Q: What does RPBE on r2SCAN+rVV10 geometries give for a shorted capacitor of polar (Pca21) ZrO2 (001) between Ti-ended TiN(111) electrodes (8 cation planes thick, rock-salt TiN strained to fit the film, abrupt single-domain model, polarization counted from cubic fluorite, with 1 O added for each outermost cation at its top interface, polarized away from the top interface) (remark: the same calculation in HSE06 missed its lab check)?
A: The conduction-band offset from the electrode Fermi level (P away from the interface) is 1.17 eV, the n-type SBH (polarization into the interface) is 0.51 eV, the hole Schottky barrier height with polarization pointing away from the interface is 2.80 eV and the hole barrier Φ_h at the interface with positive bound polarization charge is 3.46 eV.

Task: estimate the r2SCAN+rVV10 result for the Mo(110)/wz-Al0.67Sc0.33N(0001)/Mo(110) heterostructure under short-circuit conditions (8 cation planes thick, ordered alloy with zigzag chains of the rarer cation, bcc Mo strained to fit the film, abrupt single-domain model, with W in place of the metal of the electrode's first plane at its top interface, polarized toward the top interface) (remark: the same calculation in HSE06 missed its lab check).
Answer: conduction-band offset from the electrode Fermi level (P away from the interface) 1.09 eV, n-type SBH (polarization into the interface) 1.50 eV, hole Schottky barrier height with polarization pointing away from the interface 2.27 eV and hole barrier Φ_h at the interface with positive bound polarization charge 1.85 eV

Task: estimate the PBEsol on r2SCAN+rVV10 geometries result for an MFM capacitor at 0 V (ferroelectric: Pca21 Hf0.5Zr0.5O2 (111), both electrodes: Rh (111)) (6 cation planes thick, ordered alloy, fcc Rh strained to fit the film, abrupt single-domain model, polarization counted from cubic fluorite, with 1/2 O added for each outermost cation at its top interface, polarized away from the top interface) (remark: the same calculation in HSE06 missed its lab check).
Answer: conduction-band offset from the electrode Fermi level (P away from the interface) 2.30 eV, n-type SBH (polarization into the interface) 1.94 eV, hole Schottky barrier height with polarization pointing away from the interface 1.70 eV and hole barrier Φ_h at the interface with positive bound polarization charge 2.06 eV

Task: estimate the PBEsol on r2SCAN+rVV10 geometries result for a shorted capacitor of polar (Pca21) ZrO2 (001) between W(110) electrodes (8 cation planes thick, bcc W strained to fit the film, abrupt single-domain model, polarization counted from cubic fluorite, with 1/2 O added and 1/2 H added for each outermost cation at its top interface, polarized toward the top interface) (remark: the same calculation in HSE06 missed its lab check).
Answer: conduction-band offset from the electrode Fermi level (P away from the interface) 1.30 eV, n-type SBH (polarization into the interface) 1.11 eV, hole Schottky barrier height with polarization pointing away from the interface 2.56 eV and hole barrier Φ_h at the interface with positive bound polarization charge 2.75 eV

Task: estimate the PBEsol with a finer k-mesh on r2SCAN+rVV10 geometries result for a short-circuited HfN(111)/ZrO2(001)/HfN(111) capacitor with a polar Pca2_1 film and N-terminated electrodes (thickness: 8 cation planes, electrodes: HfN (B1) strained to the film, model: abrupt single-domain, P reference: cubic fluorite) (remark: the same calculation in HSE06 missed its lab check; an electrode reconstructed).
Answer: conduction-band offset from the electrode Fermi level (P away from the interface) 1.66 eV, n-type SBH (polarization into the interface) 1.85 eV, hole Schottky barrier height with polarization pointing away from the interface 2.18 eV and hole barrier Φ_h at the interface with positive bound polarization charge 2.00 eV

Q: What does TASK on r2SCAN+rVV10 geometries give for a shorted capacitor of polar (Pca21) Hf0.5Zr0.5O2 (001) between N-ended TiN(111) electrodes (8 cation planes thick, ordered alloy, rock-salt TiN strained to fit the film, abrupt single-domain model, polarization counted from cubic fluorite, with 1 O removed for each outermost cation at its top interface, polarized away from the top interface) (remark: the same calculation in HSE06 missed its lab check)?
A: The conduction-band offset from the electrode Fermi level (P away from the interface) is 2.63 eV, the n-type SBH (polarization into the interface) is 4.92 eV, the hole Schottky barrier height with polarization pointing away from the interface is 2.80 eV and the hole barrier Φ_h at the interface with positive bound polarization charge is 0.51 eV.

Task: estimate the LDA on r2SCAN+rVV10 geometries result for (001)-oriented polar orthorhombic Hf0.5Zr0.5O2 (space group Pca2_1) between short-circuited (110)-oriented tungsten electrodes (film of 8 cation layers, cation-ordered alloy, lattice-matched bcc W, sharp interfaces and one domain, cubic fluorite as the P = 0 reference, first metal plane of the top electrode made of Ti, P down, away from the top interface) (remark: the same calculation in HSE06 missed its lab check).
Answer: conduction-band offset from the electrode Fermi level (P away from the interface) 0.91 eV, n-type SBH (polarization into the interface) 1.71 eV, hole Schottky barrier height with polarization pointing away from the interface 3.10 eV and hole barrier Φ_h at the interface with positive bound polarization charge 2.30 eV

Task: estimate the PBEsol with a finer k-mesh on r2SCAN+rVV10 geometries result for a shorted capacitor of tetragonal (P4mm) PbTiO3 (001) between Al(001) electrodes (16 cation planes thick, ending in TiO2 below and PbO above, fcc Al strained to fit the film, abrupt single-domain model, polarized away from the top interface) (remark: the same calculation in HSE06 missed its lab check; an electrode reconstructed; sensitive to the k-mesh; carriers spilled into the film in r2SCAN+rVV10, so barriers and fields reflect a pinned band edge, not the interface).
Answer: conduction-band offset from the electrode Fermi level (P away from the interface) 0.34 eV, n-type SBH (polarization into the interface) -0.62 eV, hole Schottky barrier height with polarization pointing away from the interface 1.27 eV and hole barrier Φ_h at the interface with positive bound polarization charge 2.23 eV